Calculated properties

At the PBE0-D3(BJ)//ωB97X-D3(BJ) level, an intermediate of the gas-phase ligand exchange In(CH3)3 + BH3 → InH(CH3)2 + BH2CH3 (singlet, with both the old and the new bonds) (remark: not checked against measurements) shows an enthalpy relative to the separated reactants at 298 K of -132.7 kJ mol⁻¹. According to transition-state theory on rev-vdW-DF2//r2SCAN+rVV10, RuO4 adsorbed on a full inhibitor layer of trichloro(propyl)silane (bound by Si(nPr)Cl3 → SiC3H7Cl* + 2 Cl*; 1.3 per nm²) on pristine Ru(0001) (1.57 nm² periodic slab, gas held at 10 Pa) (remark: not checked against measurements; with estimated vibrations) has a common logarithm of the fraction of sites occupied by the intact molecule at equilibrium at 250 °C, disregarding reactions of 0.0. At the HSE06 hybrid DFT level, a Ga-on-N antisite defect in GaN (gallium nitride) (charge +2, spin 1, about C3v symmetry, nucleus: N with 4 Ga at 1.92 to 1.96 Å, 3.3 Å from the atom with the most spin, mean of 3 alike) shows an atomic p spin population ρ_p (PAW sphere) of 0.023 electrons. At the r2SCAN + harmonic transition-state theory level, H hopping between interstitial positions in Mo [Im-3m] (tunneling neglected) (remark: this method missed its lab check on activation energies) shows a log10 diffusivity (m²/s, T = 100 °C) of -8.9, a log10 diffusivity (m²/s, T = 400 °C) of -7.9, a log10 diffusivity (m²/s, T = 800 °C) of -7.5, an activation energy for diffusion from the Arrhenius slope at 400 °C of 0.17 eV and a log₁₀ of the diffusivity prefactor in m²/s at 400 °C of -6.7. According to LAK on r2SCAN geometries, an O atom (bonded to 3 In and 1 Ga; 3.81 Å from the defect) at interstitial H (charge +1; as a hydroxyl; nearest metals In at 2.6 Å, In at 2.6 Å, In at 2.7 Å, Ga at 2.8 Å and Ga at 2.9 Å) in amorphous indium gallium zinc oxide with an atomic ratio of In:Ga:Zn = 3:1:2 (remark: such values missed their lab check; a learned potential made the glass) has a C_Q (e²qQ/h) of ¹⁷O of -3.21 MHz. At the r2SCAN+rVV10 level, H₂Se/TiN(100), clean surface (molecular adsorbate, areal density 0.86 nm⁻²) (remark: the program warned about an electronic state) shows a shortest bond from adsorbate Se to surface Ti of 2.81 Å and a largest Se-H bond length change, adsorbed minus free molecule of 0.009 Å. According to r2SCAN+rVV10, the removal of one surface atom as Rh(g) on Rh(111) slab, initially bare, with H surface coverage of 1.3 atoms per square nanometre (0.75 nm² slab cell) (remark: not checked against measurements; an upper bound; its electronic state is in doubt; r2SCAN+rVV10's magnetism here may be an artefact) has an E_removal (easiest site found, any ligands from the surface) of 7.17 eV. At the CCSD(T)//ωB97M-V level, the gas-phase reaction GeH3(iPr) → GeH4 + propene (remark: not checked against measurements) shows a ΔH‡ (298 K), one step of 404.8 kJ mol⁻¹.